Computed values

- gas-phase reaction SiMe2Cl2 + NH3 → SiMe2Cl(NH2) + HCl: transition-state theory on ωB97M-V//PBE0-D3(BJ) (remark: not checked against measurements; the barrier from the reactants' complex may be much higher) base-10 logarithm of the per-molecule reaction rate in s⁻¹ at 200 °C and p(co-reactant) = 100 Pa -2.4, base-10 logarithm of the per-molecule reaction rate in s⁻¹ at 300 °C and p(co-reactant) = 100 Pa -1.6, base-10 logarithm of the per-molecule reaction rate in s⁻¹ at 400 °C and p(co-reactant) = 100 Pa -1.1
- gas-phase reaction IrBr3 + NH3 → IrBr2(NH2) + HBr: transition-state theory on ωB97M(2)//PBE0-D3(BJ) (remark: not checked against measurements; a ground state's spin is unsure; the products need a change of spin; the barrier from the reactants' complex may be much higher) base-10 logarithm of the per-molecule reaction rate in s⁻¹ at 200 °C and p(co-reactant) = 100 Pa 0.0, base-10 logarithm of the per-molecule reaction rate in s⁻¹ at 300 °C and p(co-reactant) = 100 Pa 0.5, base-10 logarithm of the per-molecule reaction rate in s⁻¹ at 400 °C and p(co-reactant) = 100 Pa 0.9
- gas-phase reaction TiCp2Cl2 + NH3 → TiCpCl2(NH2) + CpH: transition-state theory on CCSD(T)//PBE0-D3(BJ) (remark: not checked against measurements; the barrier from the reactants' complex may be much higher) base-10 logarithm of the per-molecule reaction rate in s⁻¹ at 200 °C and p(co-reactant) = 100 Pa -12.3, base-10 logarithm of the per-molecule reaction rate in s⁻¹ at 300 °C and p(co-reactant) = 100 Pa -9.6, base-10 logarithm of the per-molecule reaction rate in s⁻¹ at 400 °C and p(co-reactant) = 100 Pa -7.7
- gas-phase reaction Sn(OtBu)4 + NH3 → Sn(NH2)(OtBu)3 + tBuOH: transition-state theory on PBE0-D3(BJ) (remark: not checked against measurements; the saddle lies below the separated products; the barrier from the reactants' complex may be much higher) base-10 logarithm of the per-molecule reaction rate in s⁻¹ at 200 °C and p(co-reactant) = 100 Pa -0.9, base-10 logarithm of the per-molecule reaction rate in s⁻¹ at 300 °C and p(co-reactant) = 100 Pa -0.3, base-10 logarithm of the per-molecule reaction rate in s⁻¹ at 400 °C and p(co-reactant) = 100 Pa 0.1
- gas-phase reaction InCl3 + H2S → InCl2(SH) + HCl: transition-state theory on r²SCAN-D4//PBE0-D3(BJ) (remark: not checked against measurements; the saddle lies below the separated products; the barrier from the reactants' complex may be much higher) base-10 logarithm of the per-molecule reaction rate in s⁻¹ at 200 °C and p(co-reactant) = 100 Pa 4.6, base-10 logarithm of the per-molecule reaction rate in s⁻¹ at 300 °C and p(co-reactant) = 100 Pa 4.3, base-10 logarithm of the per-molecule reaction rate in s⁻¹ at 400 °C and p(co-reactant) = 100 Pa 4.1
- the gas-phase reaction Mg(OtBu)2 + NH3 → Mg(NH2)(OtBu) + tBuOH: transition-state theory on PBE0-D3(BJ) (remark: not checked against measurements; the saddle lies below the separated products; the reactants first form a complex; the barrier from the reactants' complex may be much higher) base-10 logarithm of the per-molecule reaction rate in s⁻¹ at 200 °C and p(co-reactant) = 100 Pa 1.9, base-10 logarithm of the per-molecule reaction rate in s⁻¹ at 300 °C and p(co-reactant) = 100 Pa 3.1, base-10 logarithm of the per-molecule reaction rate in s⁻¹ at 400 °C and p(co-reactant) = 100 Pa 3.9
- gas-phase reaction Ga(hfac)3 + H2O → Ga(OH)(hfac)2 + Hhfac, hfac: hexafluoroacetylacetonato: transition-state theory on r²SCAN-D4//PBE0-D3(BJ) (remark: not checked against measurements; the saddle lies below the separated products; the barrier from the reactants' complex may be much higher) base-10 logarithm of the per-molecule reaction rate in s⁻¹ at 200 °C and p(co-reactant) = 100 Pa -5.4, base-10 logarithm of the per-molecule reaction rate in s⁻¹ at 300 °C and p(co-reactant) = 100 Pa -4.1, base-10 logarithm of the per-molecule reaction rate in s⁻¹ at 400 °C and p(co-reactant) = 100 Pa -3.2
- the gas-phase reaction SiH3(NMe2) + HF → SiH3F + HNMe2: transition-state theory on CCSD(T)//PBE0-D3(BJ) (remark: not checked against measurements; the barrier from the reactants' complex may be much higher) base-10 logarithm of the per-molecule reaction rate in s⁻¹ at 200 °C and p(co-reactant) = 100 Pa 0.7, base-10 logarithm of the per-molecule reaction rate in s⁻¹ at 300 °C and p(co-reactant) = 100 Pa 0.9, base-10 logarithm of the per-molecule reaction rate in s⁻¹ at 400 °C and p(co-reactant) = 100 Pa 1.1